{"compound": "Ta₂PtSe₄S₂", "space_group": "C2/m, No. 12", "method": "r2SCAN+rVV10", "monolayer thickness t (top to bottom atomic plane) [Å]": 3.51, "interlayer d-spacing of the bulk [Å]": 6.08, "closest atomic contact between neighboring layers [Å]": 3.57}